Relaxed structures from a DFT study of Cl substituting for Si at the coincidence interface of tetragonal MoSi2(110) with N-terminated WC-type TaN(0001)

They can include metastable forms and reference structures, such as a clean host or a free molecule. Learned potentials proposed many of the starting structures, and made any amorphous part.

A periodic cell (ClMo26N36Si51Ta27), relaxed in r2SCAN with the first 30 atoms held:
141
Lattice="9.0347 0 0 4.4959 7.8367 0 0.5034 -0.3891 24.8409" pbc="T T T"
Ta 1.524 0.861 20.766
Ta 4.496 0.863 20.803
Ta 2.999 3.505 20.783
Ta 9.02 3.482 20.843
Ta 4.472 6.081 20.781
Ta 7.511 6.122 20.767
Ta 10.539 6.083 20.791
Ta 7.519 0.87 20.866
Ta 6.007 3.479 20.857
N 9.16 1.657 22.003
N 10.509 4.342 21.984
N 4.483 4.357 21.986
N 7.504 4.51 22
N 12.018 6.946 21.991
N 2.969 1.717 22.114
N 5.902 1.678 22.077
N 5.995 6.963 22.062
N 8.972 6.95 22.118
Mo 2.975 -0.02 23.654
Si 9.589 1.343 23.716
Si 7.448 5.036 23.714
Si 5.285 6.551 23.707
Si 5.327 1.342 23.775
Si 2.987 2.552 23.764
Si 9.707 6.548 23.767
Mo 9.79 3.927 23.936
Mo 7.496 -0.088 23.971
Mo 5.165 3.935 23.969
Si 11.974 5.192 24.121
Si 7.537 2.621 24.21
Si 3.575 1.005 1.244
Si 5.876 7.571 1.18
Si 8.132 0.988 1.302
Mo 5.838 2.316 1.34
Mo 10.382 2.327 1.262
Si 3.607 3.629 1.302
Si 10.348 4.928 1.349
Si 5.827 4.967 1.302
Mo 8.108 6.252 1.262
Mo 12.637 6.254 1.347
Si 10.362 7.565 1.303
Si 8.143 3.651 1.404
Mo 2.48 0.368 3.537
Si 9.274 1.676 3.548
Si 2.458 2.967 3.544
Si 6.995 5.611 3.55
Si 9.22 6.894 3.541
Mo 6.996 0.378 3.565
Si 4.737 1.676 3.576
Si 6.971 2.97 3.58
Mo 4.734 4.281 3.567
Mo 9.248 4.29 3.567
Si 11.524 5.607 3.565
Si 4.718 6.898 3.564
Si 3.592 1.01 5.804
Si 8.122 1.015 5.809
Mo 5.863 2.324 5.83
Mo 10.377 2.338 5.805
Si 3.61 3.64 5.827
Si 8.136 3.64 5.837
Si 5.845 4.935 5.812
Si 10.369 4.935 5.833
Mo 8.124 6.236 5.806
Mo 12.625 6.247 5.811
Si 5.863 7.561 5.837
Si 10.382 7.557 5.826
Mo 2.442 0.34 8.004
Mo 7.027 0.371 8.084
Si 4.734 1.688 8.081
Si 9.271 1.665 8.097
Si 2.469 2.909 8.085
Si 6.985 2.986 8.097
Mo 4.725 4.309 8.076
Mo 9.26 4.284 8.103
Si 7.012 5.609 8.061
Si 11.509 5.592 8.101
Si 4.723 6.897 8.087
Si 9.22 6.935 8.077
Si 3.487 3.696 10.211
Si 10.381 7.61 10.204
Mo 5.841 2.407 10.263
Si 8.145 3.642 10.328
Si 5.977 4.979 10.302
Mo 12.653 6.222 10.296
Mo 8.149 6.276 10.31
Si 5.837 7.471 10.328
Si 8.106 1.157 10.414
Mo 10.412 2.271 10.364
Si 10.395 4.842 10.398
Cl 3.632 1.005 11.103
Si 4.594 4.436 12.081
Si 6.463 1.132 12.259
Mo 10.715 6.414 12.301
Mo 8.801 -0.036 12.551
Si 8.05 5.709 12.651
Si 10.521 2.642 12.871
N 6.005 1.701 13.827
N 9.119 1.792 13.774
N 2.812 1.857 13.817
N 10.515 4.241 13.751
N 4.519 4.356 13.793
N 7.563 4.46 13.773
N 9.033 6.846 13.758
N 5.914 6.992 13.833
N 11.983 6.924 13.9
Ta 4.453 0.883 15.003
Ta 6.028 3.478 15.014
Ta 1.487 0.827 15.078
Ta 7.553 0.902 15.088
Ta 3.031 3.499 15.072
Ta 8.967 3.522 15.069
Ta 10.511 6.038 15.105
Ta 4.503 6.089 15.073
Ta 7.467 6.141 15.112
N 3.008 1.74 16.521
N 6.006 1.733 16.499
N 4.522 4.35 16.509
N 10.512 4.344 16.523
N 7.505 4.362 16.52
N 9.011 6.979 16.511
N 12.017 6.979 16.549
N 9.013 1.739 16.551
N 5.98 6.961 16.559
Ta 1.495 0.872 17.938
Ta 4.509 0.873 17.923
Ta 3.001 3.479 17.928
Ta 6.008 3.479 17.931
Ta 9.012 3.48 17.946
Ta 4.489 6.092 17.937
Ta 7.502 6.097 17.944
Ta 10.514 6.1 17.944
Ta 7.514 0.872 17.956
N 3.007 1.753 19.336
N 4.503 4.349 19.328
N 10.519 4.35 19.333
N 5.987 6.961 19.331
N 9.021 6.97 19.341
N 12.018 6.966 19.339
N 6.006 1.741 19.372
N 9.027 1.743 19.358
N 7.509 4.354 19.353

A slab (ClMo26N36Si51Ta27), relaxed in r2SCAN with the first 30 atoms held:
141
Lattice="9.0347 0 0 4.4959 7.8367 0 0 0 36.56" pbc="T T F"
Ta 1.524 0.861 13.285
Ta 4.496 0.863 13.322
Ta 2.999 3.505 13.303
Ta 4.472 6.081 13.3
Ta 7.511 6.122 13.287
Ta 10.539 6.083 13.31
Ta 7.519 0.87 13.385
Ta 6.007 3.479 13.376
Ta 9.02 3.482 13.363
N 9.16 1.657 14.522
N 10.509 4.342 14.503
N 4.483 4.357 14.505
N 7.504 4.51 14.52
N 12.018 6.946 14.511
N 2.969 1.717 14.634
N 5.902 1.678 14.597
N 5.995 6.963 14.581
N 8.972 6.95 14.637
Si 9.589 1.343 16.235
Si 7.448 5.036 16.233
Si 5.285 6.551 16.226
Mo 7.471 7.817 16.174
Si 5.327 1.342 16.294
Si 2.987 2.552 16.283
Si 9.707 6.548 16.286
Mo 5.165 3.935 16.488
Mo 9.79 3.927 16.455
Mo 11.992 7.749 16.491
Si 11.974 5.192 16.64
Si 7.537 2.621 16.73
N 6.027 1.749 6.52
N 9.043 1.748 6.514
N 3.018 1.75 6.503
N 4.517 4.361 6.507
N 7.527 4.364 6.513
N 10.538 4.361 6.506
N 6.013 6.973 6.498
N 9.027 6.974 6.504
N 12.038 6.976 6.509
Ta 1.507 0.871 7.495
Ta 4.515 0.873 7.505
Ta 7.528 0.877 7.516
Ta 3.004 3.484 7.493
Ta 6.018 3.485 7.514
Ta 9.023 3.484 7.51
Ta 4.505 6.1 7.492
Ta 7.513 6.101 7.496
Ta 10.524 6.1 7.495
N 3.004 1.74 9.08
N 6.017 1.742 9.1
N 9.018 1.742 9.092
N 4.506 4.349 9.082
N 7.51 4.347 9.091
N 10.519 4.351 9.08
N 5.998 6.965 9.075
N 9.011 6.968 9.081
N 12.021 6.973 9.084
Ta 1.5 0.871 10.449
Ta 2.999 3.482 10.449
Ta 4.496 6.095 10.448
Ta 7.509 6.096 10.45
Ta 4.512 0.871 10.463
Ta 7.522 0.872 10.477
Ta 6.011 3.482 10.474
Ta 9.019 3.482 10.466
Ta 10.52 6.096 10.452
N 5.99 6.96 11.848
N 6.012 1.74 11.904
N 9.031 1.742 11.881
N 3.007 1.754 11.862
N 4.5 4.353 11.856
N 7.516 4.359 11.88
N 10.523 4.353 11.856
N 9.024 6.963 11.864
N 12.022 6.965 11.859
Si 6.375 7.183 18.545
Si 4.072 0.617 18.609
Mo 1.845 1.939 18.629
Mo 8.607 5.864 18.629
Si 8.631 0.6 18.667
Mo 6.337 1.929 18.705
Si 4.106 3.241 18.666
Si 10.847 4.54 18.712
Si 6.326 4.579 18.666
Mo 4.102 5.866 18.712
Si 10.861 7.177 18.668
Si 8.641 3.264 18.77
Si 5.229 1.287 20.942
Si 9.767 1.288 20.919
Si 2.952 2.579 20.907
Si 7.465 2.583 20.948
Mo 5.226 3.895 20.936
Mo 9.744 3.902 20.938
Si 7.49 5.223 20.922
Si 12.019 5.22 20.933
Si 5.212 6.51 20.93
Si 9.713 6.506 20.909
Mo 7.47 7.817 20.91
Mo 11.984 7.824 20.931
Si 4.081 0.623 23.193
Si 8.61 0.626 23.19
Mo 1.834 1.944 23.183
Mo 6.358 1.935 23.187
Si 4.101 3.252 23.184
Si 8.628 3.256 23.2
Si 10.862 4.549 23.21
Si 6.343 4.554 23.191
Mo 4.084 5.868 23.185
Mo 8.609 5.854 23.19
Si 6.353 7.171 23.197
Si 10.868 7.167 23.185
Si 5.216 1.294 25.44
Si 7.475 2.606 25.427
Mo 5.217 3.907 25.403
Mo 7.468 7.808 25.445
Mo 11.983 7.816 25.447
Si 9.766 1.285 25.463
Si 2.959 2.581 25.466
Mo 9.75 3.905 25.488
Si 7.492 5.218 25.487
Si 12.007 5.212 25.467
Si 5.229 6.511 25.492
Si 9.717 6.495 25.477
Si 8.554 0.725 27.644
Mo 6.331 2.012 27.578
Mo 4.097 5.811 27.634
Si 4.036 0.659 27.709
Mo 1.792 1.892 27.686
Si 4.127 3.243 27.684
Si 8.544 3.309 27.723
Si 6.294 4.559 27.691
Mo 8.669 5.863 27.725
Si 10.715 7.329 27.669
Si 11.008 4.42 27.759
Si 6.422 7.054 27.868
Si 7.059 0.765 29.597
Mo 11.379 6.106 29.626
Mo 4.801 7.568 29.723
Si 9.517 4.496 29.8
Si 9.643 2.157 29.854
Cl 3.923 6.177 31.545

A slab (Mo26N36Si52Ta27), relaxed in r2SCAN with the first 30 atoms held:
141
Lattice="9.0347 0 0 4.4959 7.8367 0 0 0 36.56" pbc="T T F"
Ta 1.524 0.861 13.285
Ta 4.496 0.863 13.322
Ta 2.999 3.505 13.303
Ta 4.472 6.081 13.3
Ta 7.511 6.122 13.287
Ta 10.539 6.083 13.31
Ta 7.519 0.87 13.385
Ta 6.007 3.479 13.376
Ta 9.02 3.482 13.363
N 9.16 1.657 14.522
N 10.509 4.342 14.503
N 4.483 4.357 14.505
N 7.504 4.51 14.52
N 12.018 6.946 14.511
N 2.969 1.717 14.634
N 5.902 1.678 14.597
N 5.995 6.963 14.581
N 8.972 6.95 14.637
Si 9.589 1.343 16.235
Si 7.448 5.036 16.233
Si 5.285 6.551 16.226
Mo 7.471 7.817 16.174
Si 5.327 1.342 16.294
Si 2.987 2.552 16.283
Si 9.707 6.548 16.286
Mo 5.165 3.935 16.488
Mo 9.79 3.927 16.455
Mo 11.992 7.749 16.491
Si 11.974 5.192 16.64
Si 7.537 2.621 16.73
N 3.018 1.75 6.503
N 6.027 1.748 6.52
N 9.043 1.748 6.514
N 4.517 4.361 6.507
N 7.527 4.364 6.513
N 10.538 4.361 6.506
N 6.013 6.973 6.498
N 9.027 6.974 6.504
N 12.038 6.976 6.509
Ta 1.507 0.871 7.495
Ta 4.515 0.873 7.505
Ta 7.528 0.877 7.516
Ta 3.005 3.484 7.493
Ta 6.018 3.485 7.514
Ta 9.023 3.484 7.51
Ta 4.505 6.099 7.492
Ta 7.513 6.101 7.496
Ta 10.524 6.1 7.495
N 3.004 1.74 9.08
N 6.017 1.742 9.1
N 9.018 1.742 9.092
N 4.507 4.349 9.082
N 7.51 4.347 9.091
N 10.519 4.351 9.08
N 5.998 6.964 9.075
N 9.012 6.967 9.081
N 12.021 6.973 9.084
Ta 1.5 0.871 10.449
Ta 2.999 3.482 10.449
Ta 4.496 6.095 10.448
Ta 7.509 6.096 10.45
Ta 4.512 0.871 10.463
Ta 7.522 0.872 10.477
Ta 6.011 3.482 10.474
Ta 9.019 3.482 10.466
Ta 10.52 6.096 10.451
N 5.99 6.96 11.848
N 6.013 1.74 11.904
N 9.031 1.742 11.881
N 3.007 1.754 11.862
N 4.5 4.353 11.856
N 7.516 4.359 11.88
N 10.523 4.353 11.856
N 9.025 6.963 11.864
N 12.022 6.965 11.859
Si 6.376 7.182 18.545
Si 4.073 0.616 18.608
Mo 1.847 1.938 18.629
Mo 8.608 5.863 18.629
Si 8.632 0.599 18.667
Mo 6.338 1.929 18.704
Si 4.108 3.241 18.666
Si 10.848 4.54 18.713
Si 6.327 4.578 18.666
Mo 4.103 5.865 18.711
Si 10.863 7.177 18.668
Si 8.643 3.263 18.77
Si 5.231 1.286 20.941
Si 9.768 1.287 20.919
Si 2.954 2.579 20.906
Si 7.468 2.582 20.948
Mo 5.229 3.894 20.935
Mo 9.746 3.902 20.938
Si 7.492 5.223 20.92
Si 12.021 5.22 20.935
Si 5.213 6.509 20.932
Si 9.716 6.505 20.909
Mo 7.472 7.816 20.91
Mo 11.986 7.823 20.931
Si 4.086 0.623 23.186
Si 8.612 0.625 23.194
Mo 1.838 1.942 23.181
Mo 6.362 1.934 23.186
Si 4.104 3.253 23.184
Si 8.631 3.254 23.2
Si 10.868 4.55 23.211
Si 6.344 4.552 23.19
Mo 4.088 5.866 23.188
Mo 8.614 5.855 23.189
Si 6.354 7.169 23.197
Si 10.873 7.167 23.189
Si 5.225 1.297 25.437
Si 7.475 2.604 25.428
Mo 5.219 3.906 25.407
Mo 7.474 7.804 25.438
Si 0.735 1.282 25.453
Si 2.961 2.587 25.456
Mo 9.75 3.903 25.478
Si 7.493 5.215 25.474
Si 12.014 5.215 25.492
Si 5.223 6.505 25.503
Si 9.726 6.495 25.472
Mo 11.991 7.811 25.46
Mo 6.335 2.016 27.59
Si 4.045 0.661 27.686
Si 8.557 0.734 27.653
Mo 1.81 1.891 27.661
Si 4.129 3.24 27.679
Si 8.553 3.307 27.704
Si 6.309 4.55 27.688
Mo 4.106 5.805 27.692
Mo 8.661 5.863 27.703
Si 10.711 7.337 27.694
Si 11.002 4.405 27.776
Si 6.436 7.043 27.817
Si 7.089 0.8 29.649
Mo 11.283 6.092 29.637
Mo 4.943 7.725 29.713
Si 9.396 4.552 29.783
Si 9.755 2.273 29.856
Si 12.399 7.189 31.447

A slab (ClMo26N36Si51Ta27), relaxed in r2SCAN with the first 30 atoms held:
141
Lattice="9.0347 0 0 4.4959 7.8367 0 0 0 36.56" pbc="T T F"
Ta 1.524 0.861 13.285
Ta 4.496 0.863 13.322
Ta 2.999 3.505 13.303
Ta 4.472 6.081 13.3
Ta 7.511 6.122 13.287
Ta 10.539 6.083 13.31
Ta 7.519 0.87 13.385
Ta 6.007 3.479 13.376
Ta 9.02 3.482 13.363
N 9.16 1.657 14.522
N 10.509 4.342 14.503
N 4.483 4.357 14.505
N 7.504 4.51 14.52
N 12.018 6.946 14.511
N 2.969 1.717 14.634
N 5.902 1.678 14.597
N 5.995 6.963 14.581
N 8.972 6.95 14.637
Si 9.589 1.343 16.235
Si 7.448 5.036 16.233
Si 5.285 6.551 16.226
Mo 7.471 7.817 16.174
Si 5.327 1.342 16.294
Si 2.987 2.552 16.283
Si 9.707 6.548 16.286
Mo 5.165 3.935 16.488
Mo 9.79 3.927 16.455
Mo 11.992 7.749 16.491
Si 11.974 5.192 16.64
Si 7.537 2.621 16.73
N 6.027 1.749 6.52
N 9.043 1.749 6.514
N 3.018 1.75 6.503
N 4.517 4.361 6.507
N 7.527 4.365 6.513
N 10.538 4.361 6.506
N 6.013 6.974 6.497
N 9.027 6.974 6.504
N 12.038 6.976 6.509
Ta 1.507 0.871 7.495
Ta 4.515 0.873 7.505
Ta 7.528 0.877 7.516
Ta 3.004 3.484 7.493
Ta 6.018 3.485 7.514
Ta 9.023 3.484 7.51
Ta 4.505 6.1 7.492
Ta 7.513 6.101 7.496
Ta 10.524 6.1 7.495
N 3.004 1.74 9.08
N 6.017 1.742 9.1
N 9.018 1.742 9.092
N 4.506 4.349 9.082
N 7.51 4.347 9.091
N 10.519 4.351 9.08
N 5.998 6.964 9.075
N 9.012 6.967 9.081
N 12.021 6.973 9.084
Ta 1.5 0.871 10.449
Ta 2.999 3.482 10.449
Ta 4.496 6.095 10.448
Ta 7.509 6.096 10.45
Ta 4.512 0.871 10.463
Ta 7.522 0.872 10.477
Ta 6.011 3.482 10.474
Ta 9.019 3.482 10.466
Ta 10.52 6.096 10.451
N 5.99 6.96 11.848
N 6.012 1.74 11.904
N 9.031 1.742 11.881
N 3.007 1.754 11.862
N 4.5 4.353 11.856
N 7.516 4.359 11.88
N 10.523 4.353 11.856
N 9.024 6.963 11.864
N 12.022 6.965 11.859
Si 6.376 7.183 18.544
Si 4.073 0.617 18.609
Mo 1.846 1.939 18.629
Mo 8.608 5.865 18.629
Si 8.632 0.6 18.667
Mo 6.338 1.93 18.706
Si 4.107 3.241 18.666
Si 10.847 4.54 18.712
Si 6.326 4.579 18.666
Mo 4.102 5.866 18.712
Si 10.862 7.178 18.668
Si 8.642 3.263 18.77
Si 5.232 1.288 20.946
Si 9.769 1.289 20.923
Si 2.952 2.579 20.908
Si 7.465 2.581 20.947
Mo 5.228 3.895 20.938
Mo 9.743 3.901 20.938
Si 7.49 5.223 20.919
Si 12.02 5.22 20.931
Si 5.214 6.511 20.925
Si 9.714 6.507 20.908
Mo 7.472 7.819 20.91
Mo 11.986 7.825 20.934
Si 4.086 0.628 23.191
Si 8.611 0.627 23.197
Mo 1.84 1.941 23.194
Mo 6.361 1.929 23.196
Si 4.104 3.251 23.186
Si 8.623 3.251 23.195
Si 6.343 4.547 23.197
Si 10.862 4.548 23.201
Mo 4.085 5.871 23.181
Mo 8.609 5.86 23.184
Si 6.358 7.174 23.187
Si 10.871 7.17 23.189
Mo 5.229 3.912 25.4
Si 12.014 5.196 25.433
Si 5.223 1.318 25.46
Si 9.76 1.289 25.468
Si 2.965 2.594 25.503
Si 7.48 2.602 25.469
Mo 9.745 3.901 25.452
Si 7.499 5.213 25.457
Si 5.224 6.515 25.459
Si 9.717 6.507 25.467
Mo 7.467 7.817 25.456
Mo 11.985 7.813 25.481
Mo 6.35 1.991 27.627
Si 6.373 4.532 27.623
Si 10.909 4.526 27.63
Mo 4.149 5.832 27.63
Si 4.071 0.681 27.702
Mo 1.831 1.944 27.713
Si 8.609 3.29 27.734
Mo 8.62 5.874 27.697
Si 10.747 7.299 27.68
Si 8.581 0.792 27.754
Si 6.453 7.148 27.771
Si 4.172 3.239 27.944
Mo 4.692 7.126 29.648
Si 7.115 0.588 29.685
Mo 10.986 5.926 29.65
Si 2.08 3.375 29.761
Si 4.093 4.717 30.028
Cl 8.627 6.039 30.276

A slab (ClMo26N36Si51Ta27), relaxed in r2SCAN with the first 30 atoms held:
141
Lattice="9.0347 0 0 4.4959 7.8367 0 0 0 36.56" pbc="T T F"
Ta 1.524 0.861 13.285
Ta 4.496 0.863 13.322
Ta 2.999 3.505 13.303
Ta 4.472 6.081 13.3
Ta 7.511 6.122 13.287
Ta 10.539 6.083 13.31
Ta 7.519 0.87 13.385
Ta 6.007 3.479 13.376
Ta 9.02 3.482 13.363
N 9.16 1.657 14.522
N 10.509 4.342 14.503
N 4.483 4.357 14.505
N 7.504 4.51 14.52
N 12.018 6.946 14.511
N 2.969 1.717 14.634
N 5.902 1.678 14.597
N 5.995 6.963 14.581
N 8.972 6.95 14.637
Si 9.589 1.343 16.235
Si 7.448 5.036 16.233
Si 5.285 6.551 16.226
Mo 7.471 7.817 16.174
Si 5.327 1.342 16.294
Si 2.987 2.552 16.283
Si 9.707 6.548 16.286
Mo 5.165 3.935 16.488
Mo 9.79 3.927 16.455
Mo 11.992 7.749 16.491
Si 11.974 5.192 16.64
Si 7.537 2.621 16.73
N 6.027 1.749 6.52
N 9.043 1.748 6.514
N 3.018 1.75 6.503
N 4.517 4.361 6.507
N 7.527 4.364 6.513
N 10.538 4.361 6.506
N 6.013 6.973 6.498
N 9.027 6.974 6.504
N 12.038 6.976 6.509
Ta 1.507 0.871 7.495
Ta 4.515 0.873 7.505
Ta 7.528 0.877 7.516
Ta 3.004 3.484 7.493
Ta 6.018 3.485 7.514
Ta 9.023 3.484 7.51
Ta 4.505 6.1 7.492
Ta 7.513 6.101 7.496
Ta 10.524 6.1 7.495
N 3.004 1.74 9.08
N 6.017 1.742 9.1
N 9.018 1.742 9.092
N 4.506 4.349 9.082
N 7.51 4.347 9.091
N 10.519 4.351 9.08
N 5.998 6.965 9.075
N 9.011 6.968 9.081
N 12.021 6.973 9.084
Ta 1.5 0.871 10.449
Ta 2.999 3.482 10.449
Ta 4.496 6.095 10.448
Ta 7.509 6.096 10.45
Ta 4.512 0.871 10.463
Ta 7.522 0.872 10.477
Ta 6.011 3.482 10.474
Ta 9.019 3.482 10.466
Ta 10.52 6.096 10.451
N 5.99 6.96 11.848
N 6.012 1.74 11.904
N 9.031 1.742 11.881
N 3.007 1.754 11.862
N 4.5 4.353 11.856
N 7.516 4.358 11.88
N 10.523 4.353 11.856
N 9.025 6.963 11.864
N 12.022 6.965 11.859
Si 6.377 7.182 18.543
Si 4.073 0.616 18.607
Mo 1.848 1.938 18.632
Mo 8.609 5.864 18.632
Si 8.632 0.599 18.667
Mo 6.339 1.929 18.707
Si 4.108 3.24 18.666
Si 10.848 4.539 18.712
Si 6.327 4.578 18.666
Mo 4.103 5.864 18.713
Si 10.863 7.177 18.668
Si 8.644 3.263 18.769
Si 5.232 1.286 20.942
Si 9.77 1.288 20.919
Si 2.953 2.577 20.908
Si 7.467 2.581 20.947
Mo 5.228 3.893 20.939
Mo 9.745 3.901 20.942
Si 7.492 5.222 20.918
Si 12.021 5.22 20.932
Si 5.214 6.509 20.929
Si 9.716 6.504 20.908
Mo 7.473 7.815 20.915
Mo 11.988 7.823 20.935
Si 4.085 0.622 23.187
Si 8.617 0.627 23.192
Mo 1.838 1.942 23.192
Mo 6.362 1.931 23.193
Si 4.102 3.249 23.186
Si 8.63 3.252 23.196
Si 6.344 4.549 23.188
Si 10.865 4.546 23.209
Mo 4.09 5.867 23.188
Mo 8.613 5.853 23.197
Si 6.356 7.17 23.193
Si 10.876 7.168 23.186
Si 5.223 1.295 25.443
Si 7.474 2.603 25.431
Mo 5.216 3.909 25.408
Mo 7.46 7.82 25.445
Si 0.741 1.294 25.486
Si 2.952 2.572 25.484
Mo 9.756 3.895 25.487
Si 7.498 5.215 25.471
Si 12.011 5.215 25.458
Si 5.233 6.514 25.485
Si 9.725 6.5 25.468
Mo 12.002 7.818 25.467
Mo 6.333 1.989 27.589
Si 4.058 0.617 27.678
Si 8.556 0.739 27.666
Si 4.149 3.218 27.669
Si 8.54 3.28 27.734
Si 11.023 4.428 27.698
Si 6.335 4.531 27.669
Mo 4.125 5.761 27.657
Mo 8.662 5.882 27.669
Si 10.746 7.314 27.681
Mo 1.823 1.921 27.767
Si 6.426 7.034 27.822
Si 7.06 0.644 29.637
Si 9.526 4.278 29.61
Mo 11.268 6 29.65
Mo 4.983 7.833 29.707
Si 4.55 5.573 30.207
Cl 2.178 1.51 30.395

A slab (ClMo26N36Si51Ta27), relaxed in r2SCAN with the first 30 atoms held:
141
Lattice="9.0347 0 0 4.4959 7.8367 0 0 0 36.56" pbc="T T F"
Ta 1.524 0.861 13.285
Ta 4.496 0.863 13.322
Ta 2.999 3.505 13.303
Ta 4.472 6.081 13.3
Ta 7.511 6.122 13.287
Ta 10.539 6.083 13.31
Ta 7.519 0.87 13.385
Ta 6.007 3.479 13.376
Ta 9.02 3.482 13.363
N 9.16 1.657 14.522
N 10.509 4.342 14.503
N 4.483 4.357 14.505
N 7.504 4.51 14.52
N 12.018 6.946 14.511
N 2.969 1.717 14.634
N 5.902 1.678 14.597
N 5.995 6.963 14.581
N 8.972 6.95 14.637
Si 9.589 1.343 16.235
Si 7.448 5.036 16.233
Si 5.285 6.551 16.226
Mo 7.471 7.817 16.174
Si 5.327 1.342 16.294
Si 2.987 2.552 16.283
Si 9.707 6.548 16.286
Mo 5.165 3.935 16.488
Mo 9.79 3.927 16.455
Mo 11.992 7.749 16.491
Si 11.974 5.192 16.64
Si 7.537 2.621 16.73
N 6.027 1.749 6.52
N 9.043 1.748 6.514
N 3.018 1.75 6.503
N 4.517 4.361 6.507
N 7.527 4.364 6.513
N 10.538 4.361 6.506
N 6.013 6.973 6.498
N 9.027 6.974 6.504
N 12.038 6.976 6.509
Ta 1.507 0.871 7.495
Ta 4.515 0.873 7.505
Ta 7.528 0.877 7.516
Ta 3.004 3.484 7.493
Ta 6.018 3.485 7.514
Ta 9.023 3.484 7.51
Ta 4.505 6.1 7.492
Ta 7.513 6.101 7.496
Ta 10.524 6.1 7.495
N 3.004 1.74 9.08
N 6.017 1.742 9.1
N 9.018 1.742 9.092
N 4.506 4.349 9.082
N 7.51 4.347 9.091
N 10.519 4.351 9.08
N 5.998 6.965 9.075
N 9.011 6.968 9.081
N 12.021 6.973 9.084
Ta 1.5 0.871 10.449
Ta 2.999 3.482 10.449
Ta 4.496 6.095 10.448
Ta 7.509 6.096 10.45
Ta 4.512 0.871 10.463
Ta 7.522 0.872 10.477
Ta 6.011 3.482 10.474
Ta 9.019 3.482 10.466
Ta 10.52 6.096 10.451
N 5.99 6.96 11.848
N 6.012 1.74 11.904
N 9.031 1.742 11.881
N 3.007 1.754 11.862
N 4.5 4.353 11.856
N 7.516 4.359 11.88
N 10.523 4.353 11.855
N 9.024 6.963 11.864
N 12.022 6.964 11.859
Si 6.376 7.182 18.546
Si 4.074 0.617 18.611
Mo 1.846 1.938 18.626
Mo 8.608 5.863 18.625
Si 8.632 0.599 18.669
Mo 6.337 1.928 18.703
Si 4.106 3.239 18.667
Si 10.848 4.539 18.713
Si 6.326 4.578 18.667
Mo 4.102 5.864 18.709
Si 10.862 7.176 18.669
Si 8.641 3.261 18.771
Si 5.232 1.286 20.948
Si 9.77 1.287 20.926
Si 2.954 2.577 20.912
Mo 5.229 3.892 20.933
Mo 9.744 3.9 20.934
Si 7.49 5.222 20.919
Si 12.019 5.217 20.93
Si 5.217 6.511 20.926
Si 9.716 6.506 20.909
Mo 7.473 7.817 20.906
Mo 11.987 7.824 20.93
Si 7.465 2.579 20.953
Si 4.09 0.628 23.195
Si 8.616 0.626 23.192
Mo 1.837 1.947 23.184
Mo 6.362 1.926 23.201
Si 4.1 3.242 23.192
Si 8.624 3.248 23.197
Si 6.344 4.546 23.186
Si 10.858 4.541 23.204
Mo 4.083 5.866 23.167
Mo 8.613 5.851 23.175
Si 6.361 7.175 23.208
Si 10.867 7.167 23.193
Mo 5.218 3.912 25.393
Si 2.981 5.194 25.398
Si 7.494 5.209 25.447
Si 5.236 6.519 25.45
Mo 7.44 7.8 25.399
Si 5.208 1.294 25.524
Si 9.771 1.292 25.476
Si 2.985 2.545 25.536
Si 7.472 2.593 25.467
Mo 9.743 3.895 25.47
Si 9.685 6.531 25.47
Mo 12 7.806 25.466
Si 6.358 4.548 27.608
Si 10.987 4.526 27.569
Mo 4.13 5.825 27.589
Si 10.691 7.329 27.595
Si 8.62 0.706 27.712
Mo 1.851 1.948 27.74
Mo 6.372 2.004 27.653
Mo 8.637 5.798 27.687
Si 6.415 7.091 27.746
Si 8.611 3.232 27.8
Si 4.195 3.262 27.794
Si 7.135 0.62 29.626
Mo 10.918 6.002 29.566
Si 2.063 3.441 29.743
Mo 4.76 7.232 29.756
Si 8.914 4.564 29.882
Si 4.038 4.867 30.04
Cl 6.212 7.688 31.478
